an isolated pair of neutral Br and Tc atoms, lowest electronic state found, classical scattering by the repulsive part of the potential, by centre-of-mass energy / scalar-relativistic Hartree-Fock (remark: not checked against measurements) / momentum-transfer cross section (at 100 eV) 4.78 Å² / momentum-transfer cross section (at 300 eV) 3.00 Å² / momentum-transfer cross section (at 1000 eV) 1.59 Å² / momentum-transfer cross section (at 3000 eV) 0.837 Å²
vacuum-separated ZrO<sub>2</sub> (111) slab containing 5 cation planes and constructed from the cubic structure (space group Fm-3m), bare, held to its symmetry / r²SCAN+rVV10 (remark: not checked against measurements; keeps its phase only while its symmetry is held) / surface stress along the cell's 7.18 Å edge (positive if tensile) 5.40 N/m / surface stress perpendicular to the cell's 7.18 Å edge (positive if tensile) 5.40 N/m / magnitude of the shear surface stress along the cell's 7.18 Å edge 0.00 N/m
perovskite-phase SrHfO<sub>3</sub> with 1 magnesium substituted for hafnium and 1 oxygen vacancy for every 8 formula units, lowest arrangement found, stress-free, space group P1, pseudocubic axes a ≤ b ≤ c, single domain at 0 K and fixed strain / DFT-PBEsol (remark: not checked against measurements) / permittivity between fields of ±1 MV/cm (along b) 29.4 / polarization induced by 1 MV/cm (along b, in the stiffer sense) 2.51 μC/cm² / energy density stored at 1 MV/cm (along b, in the stiffer sense) 1.25 J/cm³ / polarization induced by 1 MV/cm (along b, in the softer sense) 2.52 μC/cm² / energy density stored at 1 MV/cm (along b, in the softer sense) 1.26 J/cm³
a-HfO<sub>2</sub> with a surface OH coverage of 6.7 per nm², reaction O-H* + MoO2Cl2 → O-MoO2Cl* + HCl at a full inhibitor layer of acetylacetone (enol) (bound by Hacac + OH* → C5H7O2* + H2O; 3.3 per nm²), 1.19 nm² cell / HSE06-D3(BJ)//r²SCAN+rVV10 (remark: not checked against measurements; from a constrained structure, not a true saddle; one patch of a glass that a learned potential made) / transition-state energy (relative to the separated reactants) 0.15 eV / activation barrier (from the adsorbed state) 0.94 eV / shift of the transition-state energy by the inhibitor (inhibited less uninhibited surface, each at its best site) 1.31 eV